Relaxed structures from a DFT study of Sc at the coincidence interface of Mo(110) with N-terminated TiN(111)

They can include metastable forms and reference structures, such as a clean host or a free molecule. Learned potentials proposed many of the starting structures, and made any amorphous part.

A periodic cell (Mo82N52ScTi39), relaxed in r2SCAN with the first 40 atoms held:
174
Lattice="7.2762 2.5725 0 -1.819 12.8626 0 -0.2757 -3.5504 21.373" pbc="T T T"
Ti 0.015 -1.74 17.378
Ti 2.944 -1.738 17.407
Ti 1.447 0.794 17.412
Ti 4.363 0.821 17.388
Ti 2.827 3.326 17.446
Ti 5.783 3.336 17.439
Ti 4.052 11.103 17.44
Ti -0.108 3.313 17.484
Ti 4.223 5.902 17.507
Ti -0.28 8.522 17.497
Ti 1.272 5.947 17.57
Ti 2.655 8.497 17.606
Ti 5.615 8.504 17.551
N -0.018 -0.075 18.58
N 2.939 -0.001 18.638
N 1.364 2.379 18.619
N 4.292 2.438 18.578
N 1.493 -2.5 18.743
N 5.896 0.07 18.739
N 2.763 4.922 18.721
N 5.657 4.893 18.734
N -0.099 4.889 18.769
N 4.308 7.502 18.804
N 2.532 10.395 18.79
N 5.403 10.395 18.83
N 1.118 7.726 18.938
Mo 1.327 3.854 20.045
Mo 0.167 -1.526 20.117
Mo 2.932 -1.48 20.129
Mo 4.039 3.883 20.07
Mo 5.771 6.43 20.092
Mo 2.882 6.502 20.074
Mo -0.609 1.146 20.228
Mo 2.06 1.147 20.243
Mo 4.737 1.131 20.185
Mo -0.511 8.806 20.2
Mo 3.935 11.397 20.162
Mo 0.17 6.25 20.304
Mo 4.79 8.903 20.287
Mo 2.164 9.014 20.381
Mo 1.464 3.443 1.003
Mo 4.178 3.446 1.034
Mo 6.901 3.442 1.045
Mo 5.997 6.038 0.965
Mo 0.529 6.06 1.002
Mo 3.25 6.058 0.964
Mo 2.368 8.622 1.018
Mo 5.077 8.64 1.011
Mo 2.338 0.891 1.077
Mo -0.379 8.592 1.097
Mo -1.29 11.187 1.115
Mo 1.445 11.167 1.125
Mo 4.177 11.163 1.11
Mo 3.264 13.774 1.142
Mo -0.369 4.753 3.245
Mo 0.501 2.183 3.268
Mo 3.226 2.181 3.288
Mo 5.968 2.179 3.302
Mo 2.349 4.755 3.251
Mo 5.057 4.756 3.259
Mo 1.466 7.316 3.275
Mo 4.189 7.322 3.254
Mo 0.531 9.882 3.32
Mo 3.272 9.879 3.302
Mo 6.005 9.882 3.292
Mo -0.4 12.461 3.305
Mo 2.334 12.462 3.319
Mo 5.068 12.451 3.323
Mo 2.33 0.884 5.495
Mo 1.43 3.475 5.474
Mo 4.156 3.468 5.485
Mo 6.869 3.469 5.479
Mo 0.533 6.036 5.492
Mo 3.262 6.036 5.498
Mo 5.986 6.041 5.485
Mo -0.382 8.594 5.517
Mo 2.352 8.598 5.508
Mo 5.084 8.602 5.495
Mo -1.308 11.167 5.519
Mo 1.43 11.153 5.506
Mo 4.156 11.166 5.52
Mo 3.235 13.734 5.513
Mo 1.347 -0.494 7.643
Mo 3.19 2.15 7.697
Mo 5.92 2.146 7.715
Mo 0.514 2.196 7.704
Mo -0.32 4.797 7.71
Mo 2.405 4.805 7.707
Mo 5.111 4.782 7.729
Mo 1.491 7.333 7.741
Mo 4.232 7.35 7.727
Mo -1.26 7.315 7.755
Mo 0.504 9.849 7.771
Mo 3.265 9.861 7.765
Mo 2.252 12.422 7.755
Mo 5.003 12.41 7.768
Sc 1.592 0.805 10.034
Mo 4.621 0.792 10.033
Mo 2.907 3.375 10.043
Mo -0.215 8.448 10.039
Mo 2.671 8.443 10.046
Mo -1.639 11.009 10.03
Mo 1.298 11.025 10.022
Mo 4.187 11.033 10.041
Mo 5.847 3.316 10.069
Mo -0.162 3.352 10.062
Mo 1.224 5.883 10.066
Mo 4.163 5.873 10.067
Mo 5.58 8.44 10.054
N 0.079 -0.064 11.302
N 3.046 -0.061 11.305
N 1.405 2.548 11.314
N 4.36 2.54 11.304
N 5.68 5.107 11.329
N -0.198 10.186 11.318
N 2.708 10.17 11.335
N 5.61 10.168 11.346
N 4.159 12.756 11.332
N -0.208 5.075 11.365
N 2.723 5.106 11.364
N 1.23 7.611 11.357
N 4.142 7.617 11.356
Ti 1.525 -0.923 12.517
Ti -0.041 1.662 12.524
Ti 2.914 1.669 12.548
Ti 5.865 1.665 12.497
Ti 2.637 11.929 12.515
Ti 1.327 4.208 12.564
Ti 4.271 4.247 12.581
Ti -0.193 6.767 12.628
Ti 2.729 6.787 12.627
Ti 5.661 6.789 12.611
Ti -1.699 9.332 12.578
Ti 1.231 9.338 12.603
Ti 4.154 9.344 12.61
N 0.065 -1.795 13.734
N 1.46 0.784 13.726
N 4.402 0.775 13.727
N 5.785 3.356 13.728
N -0.112 3.36 13.779
N 2.83 3.365 13.759
N 1.278 5.931 13.82
N 4.216 5.934 13.807
N -0.23 8.483 13.805
N 2.693 8.487 13.821
N 5.62 8.495 13.823
N 1.187 11.065 13.754
N 4.121 11.052 13.786
Ti 0.007 -0.077 14.976
Ti 2.949 -0.091 14.989
Ti 5.876 -0.092 14.996
Ti 1.385 2.483 14.985
Ti 4.337 2.491 14.981
Ti 2.769 5.05 15.032
Ti 5.716 5.051 15.003
Ti -0.282 10.201 15.023
Ti 2.658 10.196 15.049
Ti -0.169 5.054 15.073
Ti 1.239 7.634 15.109
Ti 4.168 7.629 15.092
Ti 5.599 10.197 15.083
N 1.482 -0.925 16.186
N 4.42 -0.925 16.216
N -0.063 1.632 16.208
N 2.882 1.639 16.181
N 5.824 1.646 16.174
N 4.272 4.203 16.238
N -1.74 9.357 16.25
N 1.321 4.204 16.283
N -0.205 6.769 16.345
N 2.723 6.771 16.344
N 5.663 6.768 16.307
N 4.126 9.342 16.338
N 1.205 9.352 16.306

A periodic cell (Mo82N52ScTi39), relaxed in r2SCAN with the first 40 atoms held:
174
Lattice="7.2762 2.5725 0 -1.819 12.8626 0 -0.2757 -3.5504 21.373" pbc="T T T"
Ti 0.015 -1.74 17.378
Ti 2.944 -1.738 17.407
Ti 1.447 0.794 17.412
Ti 4.363 0.821 17.388
Ti 2.827 3.326 17.446
Ti 5.783 3.336 17.439
Ti 4.052 11.103 17.44
Ti -0.108 3.313 17.484
Ti 4.223 5.902 17.507
Ti -0.28 8.522 17.497
Ti 1.272 5.947 17.57
Ti 2.655 8.497 17.606
Ti 5.615 8.504 17.551
N -0.018 -0.075 18.58
N 2.939 -0.001 18.638
N 1.364 2.379 18.619
N 4.292 2.438 18.578
N 1.493 -2.5 18.743
N 5.896 0.07 18.739
N 2.763 4.922 18.721
N 5.657 4.893 18.734
N -0.099 4.889 18.769
N 4.308 7.502 18.804
N 2.532 10.395 18.79
N 5.403 10.395 18.83
N 1.118 7.726 18.938
Mo 1.327 3.854 20.045
Mo 0.167 -1.526 20.117
Mo 2.932 -1.48 20.129
Mo 4.039 3.883 20.07
Mo 5.771 6.43 20.092
Mo 2.882 6.502 20.074
Mo -0.609 1.146 20.228
Mo 2.06 1.147 20.243
Mo 4.737 1.131 20.185
Mo -0.511 8.806 20.2
Mo 3.935 11.397 20.162
Mo 0.17 6.25 20.304
Mo 4.79 8.903 20.287
Mo 2.164 9.014 20.381
Mo 1.473 3.441 1.005
Mo 4.186 3.445 1.031
Mo 6.91 3.441 1.047
Mo 6.004 6.036 0.965
Mo 0.537 6.058 1.001
Mo 3.259 6.056 0.968
Mo 2.378 8.618 1.014
Mo 5.087 8.64 1.014
Mo 2.347 0.886 1.077
Mo -0.37 8.594 1.101
Mo -1.282 11.185 1.113
Mo 1.454 11.165 1.124
Mo 4.185 11.159 1.107
Mo 3.275 13.774 1.145
Mo -0.352 4.751 3.249
Mo 2.364 4.755 3.246
Mo 0.518 2.186 3.269
Mo 3.242 2.18 3.288
Mo 5.981 2.179 3.298
Mo 5.078 4.752 3.266
Mo 1.482 7.315 3.277
Mo 4.205 7.319 3.255
Mo 0.547 9.873 3.309
Mo 3.285 9.882 3.307
Mo 6.022 9.876 3.289
Mo -0.38 12.46 3.309
Mo 2.352 12.459 3.321
Mo 5.089 12.455 3.328
Mo 2.341 0.889 5.491
Mo 1.456 3.472 5.477
Mo 4.178 3.476 5.473
Mo 6.905 3.459 5.501
Mo 0.56 6.031 5.493
Mo 3.284 6.038 5.498
Mo 6.01 6.038 5.494
Mo -0.358 8.597 5.518
Mo 2.375 8.595 5.505
Mo 5.106 8.601 5.499
Mo -1.286 11.157 5.512
Mo 1.449 11.166 5.529
Mo 4.188 11.152 5.508
Mo 3.262 13.738 5.501
Mo 1.381 -0.44 7.734
Mo 5.933 2.141 7.695
Mo 0.576 2.201 7.725
Mo 3.247 2.163 7.691
Mo -0.284 4.79 7.713
Mo 2.436 4.795 7.716
Mo 5.15 4.799 7.722
Mo 1.511 7.332 7.741
Mo 4.254 7.347 7.728
Mo 2.287 12.373 7.672
Mo -1.23 7.301 7.758
Mo 0.513 9.842 7.77
Mo 3.291 9.858 7.768
Mo 5.032 12.422 7.759
Sc 4.534 0.806 10.032
Mo 5.896 3.381 10.045
Mo 2.669 8.44 10.041
Mo 5.569 8.44 10.049
Mo -0.209 8.452 10.044
Mo 1.26 11.009 10.033
Mo 4.182 11.013 10.028
Mo -1.554 11.072 10.011
Mo 1.541 0.765 10.069
Mo -0.169 3.301 10.065
Mo 2.803 3.347 10.063
Mo 1.224 5.873 10.06
Mo 4.16 5.889 10.072
N 0.05 -0.051 11.296
N 3.021 -0.077 11.308
N 1.353 2.548 11.319
N 4.369 2.55 11.3
N -0.206 10.172 11.343
N 2.701 10.17 11.328
N 5.609 10.165 11.344
N 4.155 12.788 11.314
N -0.217 5.059 11.353
N 2.724 5.088 11.358
N 5.662 5.119 11.353
N 1.233 7.601 11.354
N 4.137 7.623 11.358
Ti 1.526 -0.915 12.499
Ti 2.897 1.663 12.512
Ti 5.853 1.657 12.542
Ti 4.263 4.214 12.547
Ti -1.723 9.35 12.539
Ti 2.634 11.926 12.521
Ti -0.065 1.681 12.56
Ti 1.314 4.235 12.598
Ti -0.201 6.775 12.62
Ti 2.729 6.778 12.626
Ti 5.651 6.792 12.62
Ti 1.224 9.335 12.603
Ti 4.151 9.34 12.613
N 0.061 -1.804 13.739
N 1.45 0.781 13.717
N 4.395 0.783 13.725
N 5.773 3.363 13.739
N -0.122 3.364 13.789
N 2.828 3.359 13.756
N 1.271 5.931 13.819
N 4.208 5.935 13.81
N -0.231 8.481 13.804
N 2.689 8.486 13.819
N 5.615 8.497 13.823
N 1.173 11.062 13.754
N 4.11 11.06 13.774
Ti 0.001 -0.082 14.975
Ti 2.946 -0.088 14.981
Ti 5.873 -0.096 15.005
Ti 1.379 2.478 14.983
Ti 4.333 2.498 14.985
Ti 2.762 5.055 15.037
Ti 5.709 5.051 15.004
Ti -0.291 10.197 15.021
Ti -0.175 5.051 15.071
Ti 1.246 7.621 15.108
Ti 4.163 7.642 15.103
Ti 2.652 10.198 15.051
Ti 5.593 10.201 15.071
N 1.482 -0.925 16.183
N 4.415 -0.926 16.217
N -0.066 1.632 16.209
N 2.879 1.639 16.181
N 5.82 1.645 16.176
N 4.267 4.202 16.24
N -1.743 9.357 16.25
N 1.318 4.204 16.284
N -0.209 6.77 16.342
N 2.725 6.771 16.347
N 5.66 6.769 16.308
N 1.202 9.348 16.301
N 4.123 9.347 16.341

A periodic cell (Mo82N52ScTi39), relaxed in r2SCAN with the first 40 atoms held:
174
Lattice="7.2762 2.5725 0 -1.819 12.8626 0 -0.2757 -3.5504 21.373" pbc="T T T"
Ti 0.015 -1.74 17.378
Ti 2.944 -1.738 17.407
Ti 1.447 0.794 17.412
Ti 4.363 0.821 17.388
Ti 2.827 3.326 17.446
Ti 5.783 3.336 17.439
Ti 4.052 11.103 17.44
Ti -0.108 3.313 17.484
Ti 4.223 5.902 17.507
Ti -0.28 8.522 17.497
Ti 1.272 5.947 17.57
Ti 2.655 8.497 17.606
Ti 5.615 8.504 17.551
N -0.018 -0.075 18.58
N 2.939 -0.001 18.638
N 1.364 2.379 18.619
N 4.292 2.438 18.578
N 1.493 -2.5 18.743
N 5.896 0.07 18.739
N 2.763 4.922 18.721
N 5.657 4.893 18.734
N -0.099 4.889 18.769
N 4.308 7.502 18.804
N 2.532 10.395 18.79
N 5.403 10.395 18.83
N 1.118 7.726 18.938
Mo 1.327 3.854 20.045
Mo 0.167 -1.526 20.117
Mo 2.932 -1.48 20.129
Mo 4.039 3.883 20.07
Mo 5.771 6.43 20.092
Mo 2.882 6.502 20.074
Mo -0.609 1.146 20.228
Mo 2.06 1.147 20.243
Mo 4.737 1.131 20.185
Mo -0.511 8.806 20.2
Mo 3.935 11.397 20.162
Mo 0.17 6.25 20.304
Mo 4.79 8.903 20.287
Mo 2.164 9.014 20.381
Mo 1.46 3.442 1.005
Mo 4.172 3.446 1.032
Mo 6.897 3.446 1.044
Mo 5.991 6.039 0.964
Mo 0.523 6.061 1
Mo 3.244 6.06 0.965
Mo 2.361 8.622 1.016
Mo 5.072 8.642 1.012
Mo 2.332 0.89 1.073
Mo -0.386 8.597 1.101
Mo -1.295 11.187 1.117
Mo 1.44 11.17 1.126
Mo 4.17 11.16 1.104
Mo 3.261 13.775 1.143
Mo -0.377 4.752 3.248
Mo 2.333 4.757 3.244
Mo 0.491 2.183 3.271
Mo 3.219 2.18 3.291
Mo 5.954 2.18 3.296
Mo 5.047 4.755 3.258
Mo 1.456 7.318 3.276
Mo 4.177 7.323 3.251
Mo 0.526 9.877 3.317
Mo 3.261 9.883 3.305
Mo 5.995 9.882 3.29
Mo -0.412 12.464 3.303
Mo 2.317 12.456 3.314
Mo 5.06 12.458 3.333
Mo 2.308 0.879 5.508
Mo 1.417 3.469 5.484
Mo 4.129 3.476 5.462
Mo 6.869 3.463 5.487
Mo 0.52 6.032 5.494
Mo 3.246 6.037 5.491
Mo 5.97 6.042 5.482
Mo -0.397 8.597 5.521
Mo 2.338 8.597 5.505
Mo 5.066 8.606 5.494
Mo -1.317 11.155 5.501
Mo 1.403 11.164 5.519
Mo 4.141 11.163 5.517
Mo 3.222 13.742 5.512
Mo 5.884 2.085 7.619
Mo 1.313 -0.437 7.745
Mo 0.479 2.177 7.724
Mo 3.207 2.156 7.707
Mo -0.342 4.804 7.702
Mo 2.377 4.786 7.721
Mo 5.071 4.79 7.699
Mo 1.478 7.334 7.741
Mo 4.206 7.357 7.72
Mo -1.271 7.314 7.754
Mo 0.487 9.853 7.769
Mo 3.244 9.871 7.764
Mo 2.239 12.405 7.756
Mo 5.003 12.415 7.765
Mo 4.537 0.713 10.037
Sc 5.897 3.372 10.043
Mo -0.215 8.449 10.041
Mo 2.68 8.443 10.05
Mo -1.587 11.032 10.019
Mo 4.183 11.031 10.032
Mo 1.308 11.052 10.037
Mo 1.653 0.772 10.07
Mo 2.855 3.3 10.055
Mo -0.073 3.366 10.054
Mo 1.229 5.869 10.061
Mo 4.165 5.923 10.063
Mo 5.581 8.449 10.057
N 0.094 -0.056 11.307
N 3.052 -0.089 11.327
N 1.393 2.545 11.323
N 4.387 2.518 11.305
N 2.737 5.087 11.338
N 5.721 5.111 11.335
N -0.189 10.183 11.327
N 2.713 10.172 11.337
N 5.608 10.177 11.348
N 4.172 12.775 11.3
N -0.208 5.088 11.369
N 1.235 7.605 11.354
N 4.152 7.634 11.367
Ti 1.53 -0.918 12.504
Ti 2.923 1.679 12.513
Ti 5.87 1.658 12.521
Ti 4.292 4.225 12.537
Ti -0.032 1.667 12.561
Ti 1.333 4.24 12.599
Ti -0.193 6.776 12.628
Ti 2.737 6.781 12.614
Ti 5.669 6.767 12.584
Ti -1.693 9.336 12.577
Ti 1.234 9.341 12.599
Ti 4.162 9.337 12.619
Ti 2.657 11.914 12.55
N 0.08 -1.794 13.736
N 1.466 0.776 13.728
N 4.408 0.783 13.723
N 5.792 3.358 13.738
N -0.11 3.366 13.783
N 2.841 3.359 13.752
N 1.285 5.931 13.817
N 4.223 5.929 13.797
N -0.227 8.484 13.806
N 2.697 8.484 13.82
N 5.626 8.495 13.824
N 1.197 11.056 13.766
N 4.12 11.055 13.785
Ti 0.01 -0.082 14.984
Ti 2.952 -0.088 14.98
Ti 5.882 -0.089 15
Ti 1.387 2.476 14.984
Ti 4.343 2.496 14.982
Ti 2.774 5.05 15.031
Ti 5.72 5.053 15.004
Ti -0.277 10.198 15.024
Ti -0.163 5.05 15.07
Ti 1.245 7.623 15.098
Ti 4.174 7.634 15.095
Ti 2.667 10.19 15.062
Ti 5.594 10.207 15.08
N 1.488 -0.925 16.186
N 4.422 -0.925 16.216
N -0.061 1.632 16.209
N 2.885 1.64 16.18
N 5.823 1.646 16.177
N 4.273 4.203 16.237
N 1.324 4.205 16.282
N -0.207 6.77 16.342
N 2.726 6.771 16.342
N 5.665 6.768 16.308
N 1.208 9.347 16.304
N 4.131 9.341 16.342
N -1.737 9.361 16.254

A periodic cell (Mo82N52ScTi39), relaxed in r2SCAN with the first 40 atoms held:
174
Lattice="7.2762 2.5725 0 -1.819 12.8626 0 -0.2757 -3.5504 21.373" pbc="T T T"
Ti 0.015 -1.74 17.378
Ti 2.944 -1.738 17.407
Ti 1.447 0.794 17.412
Ti 4.363 0.821 17.388
Ti 2.827 3.326 17.446
Ti 5.783 3.336 17.439
Ti 4.052 11.103 17.44
Ti -0.108 3.313 17.484
Ti 4.223 5.902 17.507
Ti -0.28 8.522 17.497
Ti 1.272 5.947 17.57
Ti 2.655 8.497 17.606
Ti 5.615 8.504 17.551
N -0.018 -0.075 18.58
N 2.939 -0.001 18.638
N 1.364 2.379 18.619
N 4.292 2.438 18.578
N 1.493 -2.5 18.743
N 5.896 0.07 18.739
N 2.763 4.922 18.721
N 5.657 4.893 18.734
N -0.099 4.889 18.769
N 4.308 7.502 18.804
N 2.532 10.395 18.79
N 5.403 10.395 18.83
N 1.118 7.726 18.938
Mo 1.327 3.854 20.045
Mo 0.167 -1.526 20.117
Mo 2.932 -1.48 20.129
Mo 4.039 3.883 20.07
Mo 5.771 6.43 20.092
Mo 2.882 6.502 20.074
Mo -0.609 1.146 20.228
Mo 2.06 1.147 20.243
Mo 4.737 1.131 20.185
Mo -0.511 8.806 20.2
Mo 3.935 11.397 20.162
Mo 0.17 6.25 20.304
Mo 4.79 8.903 20.287
Mo 2.164 9.014 20.381
Mo 1.475 3.443 1.004
Mo 4.189 3.445 1.034
Mo 6.914 3.444 1.044
Mo 6.009 6.037 0.968
Mo 0.541 6.061 1.003
Mo 3.262 6.058 0.964
Mo 2.38 8.623 1.017
Mo 5.091 8.639 1.009
Mo 2.35 0.889 1.078
Mo -0.367 8.594 1.099
Mo -1.278 11.188 1.117
Mo 1.456 11.166 1.122
Mo 4.188 11.162 1.106
Mo 3.278 13.772 1.145
Mo -0.345 4.753 3.247
Mo 2.37 4.758 3.248
Mo 0.528 2.184 3.277
Mo 3.249 2.188 3.285
Mo 5.988 2.183 3.297
Mo 5.083 4.757 3.259
Mo 1.489 7.315 3.273
Mo 4.212 7.323 3.255
Mo 0.556 9.882 3.313
Mo 3.291 9.88 3.295
Mo 6.025 9.885 3.295
Mo -0.378 12.464 3.305
Mo 2.359 12.462 3.325
Mo 5.098 12.459 3.332
Mo 2.362 0.883 5.515
Mo 1.465 3.475 5.482
Mo 4.19 3.478 5.471
Mo 6.912 3.474 5.488
Mo 0.568 6.036 5.494
Mo 3.297 6.039 5.496
Mo 6.018 6.044 5.494
Mo -0.342 8.588 5.509
Mo 2.386 8.603 5.502
Mo 5.115 8.604 5.496
Mo -1.277 11.165 5.502
Mo 1.457 11.159 5.515
Mo 4.194 11.173 5.534
Mo 3.261 13.748 5.499
Mo 1.396 -0.432 7.709
Mo 5.962 2.147 7.691
Mo 0.584 2.217 7.723
Mo 3.282 2.18 7.699
Mo -0.278 4.793 7.712
Mo 2.454 4.8 7.711
Mo 5.165 4.791 7.733
Mo 1.528 7.325 7.74
Mo 4.262 7.352 7.725
Mo 5.041 12.389 7.697
Mo -1.217 7.305 7.762
Mo 0.53 9.858 7.757
Mo 3.288 9.854 7.763
Mo 2.299 12.42 7.754
Mo 1.616 0.818 10.04
Mo -0.214 8.43 10.033
Mo 2.674 8.443 10.046
Mo 5.559 8.435 10.043
Mo 4.145 11.001 10.035
Sc -1.64 11.089 10.039
Mo 1.338 11.057 10.011
Mo 4.492 0.782 10.053
Mo -0.167 3.323 10.07
Mo 2.805 3.296 10.06
Mo 5.807 3.351 10.08
Mo 1.21 5.874 10.054
Mo 4.161 5.884 10.065
N 3.008 -0.072 11.299
N 0.064 -0.029 11.3
N 1.341 2.558 11.335
N 4.326 2.553 11.305
N 2.717 5.076 11.345
N 5.664 5.108 11.346
N -0.206 10.2 11.331
N 5.598 10.163 11.336
N 4.127 12.771 11.318
N -0.226 5.067 11.355
N 1.233 7.596 11.353
N 4.136 7.615 11.357
N 2.698 10.16 11.35
Ti 1.507 -0.918 12.541
Ti -0.071 1.651 12.527
Ti 2.88 1.682 12.536
Ti 5.833 1.652 12.511
Ti -1.717 9.348 12.539
Ti 2.637 11.932 12.514
Ti 1.306 4.237 12.601
Ti 4.25 4.248 12.584
Ti -0.205 6.77 12.622
Ti 2.72 6.786 12.62
Ti 5.65 6.786 12.618
Ti 4.145 9.339 12.616
Ti 1.201 9.353 12.563
N 0.054 -1.795 13.736
N 1.443 0.791 13.727
N 4.386 0.781 13.718
N 5.773 3.359 13.733
N -0.127 3.367 13.791
N 2.818 3.362 13.764
N 1.267 5.934 13.818
N 4.202 5.935 13.81
N -0.242 8.489 13.792
N 2.688 8.486 13.82
N 5.612 8.496 13.821
N 1.171 11.053 13.759
N 4.099 11.058 13.774
Ti -0.001 -0.074 14.981
Ti 2.943 -0.091 14.981
Ti 5.872 -0.093 14.997
Ti 1.374 2.479 14.984
Ti 4.33 2.494 14.982
Ti 2.756 5.054 15.035
Ti 5.705 5.055 15.008
Ti -0.292 10.194 15.029
Ti -0.18 5.064 15.08
Ti 1.239 7.626 15.097
Ti 4.169 7.625 15.099
Ti 2.646 10.192 15.053
Ti 5.586 10.203 15.073
N 1.48 -0.926 16.184
N 4.416 -0.926 16.213
N -0.069 1.633 16.211
N 2.877 1.639 16.181
N 5.818 1.645 16.175
N 4.265 4.202 16.24
N 1.315 4.205 16.284
N -0.211 6.775 16.344
N 2.721 6.772 16.344
N 5.662 6.77 16.312
N 1.199 9.347 16.302
N 4.121 9.343 16.336
N -1.746 9.356 16.251

A periodic cell (Mo82N52ScTi39), relaxed in r2SCAN with the first 40 atoms held:
174
Lattice="7.2762 2.5725 0 -1.819 12.8626 0 -0.2757 -3.5504 21.373" pbc="T T T"
Ti 0.015 -1.74 17.378
Ti 2.944 -1.738 17.407
Ti 1.447 0.794 17.412
Ti 4.363 0.821 17.388
Ti 2.827 3.326 17.446
Ti 5.783 3.336 17.439
Ti 4.052 11.103 17.44
Ti -0.108 3.313 17.484
Ti 4.223 5.902 17.507
Ti -0.28 8.522 17.497
Ti 1.272 5.947 17.57
Ti 2.655 8.497 17.606
Ti 5.615 8.504 17.551
N -0.018 -0.075 18.58
N 2.939 -0.001 18.638
N 1.364 2.379 18.619
N 4.292 2.438 18.578
N 1.493 -2.5 18.743
N 5.896 0.07 18.739
N 2.763 4.922 18.721
N 5.657 4.893 18.734
N -0.099 4.889 18.769
N 4.308 7.502 18.804
N 2.532 10.395 18.79
N 5.403 10.395 18.83
N 1.118 7.726 18.938
Mo 1.327 3.854 20.045
Mo 0.167 -1.526 20.117
Mo 2.932 -1.48 20.129
Mo 4.039 3.883 20.07
Mo 5.771 6.43 20.092
Mo 2.882 6.502 20.074
Mo -0.609 1.146 20.228
Mo 2.06 1.147 20.243
Mo 4.737 1.131 20.185
Mo -0.511 8.806 20.2
Mo 3.935 11.397 20.162
Mo 0.17 6.25 20.304
Mo 4.79 8.903 20.287
Mo 2.164 9.014 20.381
Mo 1.48 3.442 1.006
Mo 4.192 3.445 1.031
Mo 6.918 3.441 1.046
Mo 6.011 6.036 0.965
Mo 0.545 6.057 0.999
Mo 3.266 6.058 0.967
Mo 2.384 8.621 1.016
Mo 5.095 8.641 1.013
Mo 2.354 0.889 1.076
Mo -0.363 8.594 1.098
Mo -1.273 11.185 1.116
Mo 1.461 11.166 1.125
Mo 4.192 11.161 1.105
Mo 3.282 13.771 1.145
Mo -0.336 4.753 3.247
Mo 2.379 4.756 3.247
Mo 0.534 2.187 3.269
Mo 3.26 2.182 3.293
Mo 5.996 2.187 3.291
Mo 5.089 4.756 3.261
Mo 1.494 7.318 3.28
Mo 4.22 7.319 3.254
Mo 0.566 9.882 3.319
Mo 3.301 9.883 3.3
Mo 6.034 9.879 3.284
Mo -0.369 12.464 3.304
Mo 2.364 12.462 3.323
Mo 5.105 12.456 3.335
Mo 2.368 0.894 5.502
Mo 1.474 3.475 5.482
Mo 4.202 3.475 5.474
Mo 6.924 3.469 5.483
Mo 0.581 6.035 5.493
Mo 3.307 6.04 5.497
Mo 6.033 6.04 5.494
Mo -0.333 8.604 5.535
Mo 2.402 8.59 5.498
Mo 5.13 8.607 5.492
Mo -1.274 11.171 5.501
Mo 1.463 11.162 5.508
Mo 4.205 11.158 5.516
Mo 3.278 13.732 5.521
Mo 1.408 -0.439 7.712
Mo 0.601 2.202 7.737
Mo 3.279 2.183 7.703
Mo 5.99 2.16 7.689
Mo -0.266 4.793 7.71
Mo 2.464 4.794 7.712
Mo 5.182 4.796 7.725
Mo 1.546 7.321 7.748
Mo 4.28 7.343 7.723
Mo 0.532 9.827 7.714
Mo 2.323 12.431 7.721
Mo -1.218 7.298 7.754
Mo 3.306 9.866 7.752
Mo 5.052 12.421 7.767
Mo 4.599 0.828 10.023
Mo -0.242 8.42 10.038
Mo 2.676 8.42 10.039
Mo 5.571 8.437 10.048
Mo 4.222 11.041 10.024
Mo -1.669 11.073 10.034
Mo 1.544 0.788 10.089
Mo -0.167 3.318 10.061
Mo 2.808 3.315 10.067
Mo 5.812 3.296 10.056
Mo 1.201 5.866 10.051
Mo 4.149 5.881 10.062
Sc 1.266 11.077 10.05
N 0.035 -0.029 11.295
N 3.034 -0.044 11.307
N 1.342 2.552 11.328
N 4.324 2.558 11.316
N 2.71 5.081 11.348
N 5.665 5.09 11.332
N 1.223 7.591 11.344
N -0.234 10.185 11.336
N 2.703 10.183 11.346
N 4.132 12.772 11.309
N -0.222 5.058 11.357
N 4.145 7.606 11.357
N 5.607 10.154 11.359
Ti 1.497 -0.925 12.518
Ti 2.879 1.652 12.502
Ti 5.832 1.665 12.522
Ti -1.708 9.35 12.545
Ti 2.618 11.932 12.548
Ti -0.079 1.686 12.566
Ti 1.311 4.232 12.601
Ti 4.249 4.247 12.586
Ti -0.207 6.769 12.629
Ti 2.719 6.779 12.62
Ti 5.646 6.791 12.614
Ti 1.215 9.35 12.559
Ti 4.127 9.356 12.575
N 0.051 -1.797 13.732
N 1.448 0.785 13.72
N 4.386 0.792 13.727
N 5.768 3.36 13.74
N -0.13 3.365 13.792
N 2.817 3.365 13.765
N 1.268 5.932 13.819
N 4.202 5.936 13.809
N -0.246 8.487 13.795
N 2.682 8.49 13.808
N 5.613 8.495 13.824
N 4.099 11.048 13.779
N 1.168 11.061 13.757
Ti -0.001 -0.078 14.977
Ti 2.943 -0.083 14.987
Ti 5.873 -0.096 14.998
Ti 1.374 2.482 14.986
Ti 4.328 2.494 14.982
Ti 2.755 5.065 15.043
Ti 5.7 5.055 15.007
Ti -0.29 10.197 15.022
Ti -0.171 5.044 15.076
Ti 1.233 7.627 15.1
Ti 4.165 7.629 15.09
Ti 2.647 10.19 15.058
Ti 5.583 10.196 15.078
N 1.479 -0.925 16.183
N 4.415 -0.927 16.214
N -0.07 1.632 16.21
N 2.876 1.64 16.183
N 5.817 1.645 16.174
N 4.264 4.203 16.24
N -1.743 9.355 16.248
N 1.319 4.205 16.288
N -0.212 6.77 16.34
N 2.72 6.777 16.346
N 5.659 6.77 16.31
N 1.198 9.347 16.303
N 4.12 9.34 16.337
